First-principles data

1. LiFe(HPO₃)₂ in I4̄2d, #122: hybrid DFT (HSE06) calculated least direct gap 4.13 eV
2. NdMgNi₄H₇ in F4̄3m, #216: DFT (r2SCAN) bulk modulus 117 GPa
3. Cu3Se2 in P-421m: DFT (r2SCAN) field gradient Vzz (Se) 5.57 ×10²¹ V/m², field gradient's asymmetry (Se) 0.83
4. Rh₃PtBi₄ in P2/m, #10: DFT (r2SCAN) permittivity at 633 nm (ε1) -8.5, permittivity at 633 nm (ε2) 15